Calculated properties

1. tetragonal Ba2Ti3Mo2O9 in P4/mmm, no. 123, without spin polarization: DFT (PBE) B0 180 GPa